Simulation summary

Formula  Space group  Case  Method  Remark  Result
triclinic AsIn3Sb2  P1  neutral indium vacancy (next to 1 As, 2 In and 3 Sb), pure-element reservoirs, 36-atom supercell  r2SCAN  doubtful: it includes the strain energy of another functional's geometry  formation energy 0.07 eV
half-Heusler ErAuSn  F-43m  neutral Er vacancy, 24-atom cell  PBEsol  -  density of states N(E) averaged over approximately EF ± 0.4 eV 1.899 states/eV per atom; spin polarisation near the Fermi level -72.29 %; net μ_spin per cell 18.73 μ_B; largest local magnetic moment (spin contribution) 2.579 μ_B
A15 GeMo3  -  antimony substituting for molybdenum, 1 out of 24  r2SCAN  -  substitution energy E_sub 3.23 eV
fcc gold  -  substitutional scandium dopant, 1 out of 27  AM05  doubtful: it includes the strain energy of another functional's geometry  substitution energy E_sub -2.25 eV